Simulation summary

individual Mo adatom on the TiN(111) slab whose next-layer N sites are saturated with adsorbed NH; r2SCAN+rVV10 (remark: this method missed its lab check on metal adatoms; a lower site may have been missed; an idealized termination; one such structure, met by chance); adsorption energy from the free atom, once it has entered or rearranged the surface: -4.440 eV
reaction Rh(CH2CHCHCH2)(Cp)* → Rh(cyclo[CCHCHCHCH])(CH2CHCHCH2)* + H* on Rh(211) precovered with 7.9 O per nm², simulation cell of 1.78 nm² in the surface plane; harmonic transition-state theory on RPBE//rev-vdW-DF2 (remark: the surface itself rearranges; the layer rearranges into a higher form than its reference, and a lower one may exist; may be too fast, as any rise to the separated fragments isn't counted; the reactant is unbound in this method, so this means little); 200 °C forward rate constant, log10(k/s⁻¹): 4.5; 300 °C forward rate constant, log10(k/s⁻¹): 6.1; 400 °C forward rate constant, log10(k/s⁻¹): 7.2
vapour-phase ligand metathesis SiH2Br2 + SiH4 → 2 SiH3Br; PW6B95-D3(BJ)//ωB97X-D3(BJ) (remark: not checked against measurements); enthalpic barrier at 298 K from infinitely separated reactants along the singlet reaction path: 158.6 kJ mol⁻¹
(2×1)-reconstructed silicon (100) surface with one fluorine atom bonded to each dimer atom, one impact of a neutral 50 eV Ar atom, incident at 55° from the normal, on a line that passes 1.84 Å from F 1.5 Å above the top and 1.23 Å from F 1.5 Å above the top, slab at 0 K; r2SCAN+rVV10 on r2SCAN geometries (remark: not checked against measurements; one trajectory, not a mean); E_final − E_initial (relaxed slab + outgoing species at rest vs. untouched slab + free projectile): 9.41 eV